First-principles data

Mo2NiGa (space group No. 216) by DFT (r2SCAN) -> theoretical density 9.389 g/cm³, mean NN distance 2.640 angstrom, lattice constant a 6.097 angstrom, average distance from the Mo site to its 8 nearest neighbors 2.640 angstrom
MgYCu2 (space group No. 225) by SevenNet-l3i5 (machine-learned potential) -> Hill-averaged shear modulus GH 23.79 GPa, E_Hill 64.29 GPa, elastic modulus C11 102.6 GPa, elastic modulus C12 56.80 GPa, elastic modulus C44 24.39 GPa, Hill-averaged Poisson ratio 0.351
MgSnTe2 (space group No. 166), at 0.5 GPa by DFT (PBEsol) -> average DOS within approximately ±0.2 eV of the Fermi level 0.029 states/eV per atom
CoAlGe (space group No. 129), under biaxial strain of -1% in the (110) plane by DFT (r2SCAN) -> volume per atom 13.9 Å3/atom